vanadium (V) (space group #229), migration of the B interstitial, highest saddle point along the three-dimensional migration path, B with 8 V in its first coordination shell by DFT-r2SCAN (remark: run without spin, though r2SCAN would give the crystal moments) => shortest boron-vanadium distance 2.03 Å, shortest distance from B to any V site of the undistorted host lattice 1.67 Å, B jump distance 1.49 Å